DFT results

crystal & symmetry & theory & quasiparticle weight at valence top & quasiparticle weight at conduction bottom \\
\hline
CuP2 & P21/c & GW (G0W0@r²SCAN) & 0.74 & 0.76 \\
ordered AgIn0.5Ga0.5Se2 & I-4 & GW (G0W0@r²SCAN) & 0.75 & 0.79 \\
BaAg6Se4 & I4/mmm & GW (G0W0@HSE06) & 0.70 & 0.72 \\
CuN3 & I41/amd & GW (G0W0@r²SCAN) & 0.68 & 0.76 \\
BiHf2InNi2 & I-42d & GW (G0W0@r²SCAN) & 0.76 & 0.72 \\
wurtz-stannite CdCu2Se4Si & - & GW (G0W0@r²SCAN) & 0.71 & 0.78 \\
CuLuS2 & P3m1 & GW (G0W0@r²SCAN) & 0.72 & 0.78 \\
Cu2CdGeS4 & I-42m & GW (G0W0@r²SCAN) & 0.69 & 0.77 \\